First-principles data

We ran rev-vdW-DF2 on C2H2 on clean TiN(100) (molecular adsorbate, areal density 0.86 nm⁻²) and found that its min. d(C–Ti), adsorbate C to surface Ti is 2.17 Å. We ran vdW-DF2 on GaEt3 adsorbed on bare Ti(0001) (molecular adsorbate, areal density 0.84 nm⁻²) (remark: at best metastable, as a reacted form is lower in r2SCAN+rVV10) and found that its min. d(C–Ti), adsorbate C to surface Ti is 2.16 Å. When RuCp2 adsorbed on bare anatase TiO2(101) (molecular adsorbate, areal density 0.86 nm⁻²) is calculated with r2SCAN+rVV10, the min. d(C–Ti), adsorbate C to surface Ti is 2.86 Å, the largest C-C bond length change upon adsorption is 0.012 Å and the largest change in Ru–C bond distance upon adsorption is -0.011 Å. When CH3CH* on Si/Ti-terminated Ti5Si3(0001) is calculated with rev-vdW-DF2 (remark: the program warned about an electronic state), the minimum bond length from adsorbed-species carbon to surface titanium is 2.08 Å, the minimum bond length from adsorbed-species hydrogen to surface titanium is 1.97 Å, the maximum C-H bond length within the adsorbate is 1.14 Å and the C–C bond length in the adsorbate is 1.52 Å.